DFT results

Compound  Space group  Case  Functional  Calculated band gap [eV]
Pb2SnS3  #71  input symmetry Immm  HISS  0.53